Simulation summary

Within revPBE, the (100) surface of AgAuSn [I4mm] (film 7.3 angstroms in thickness) is found to have a work function of 4.06 eV.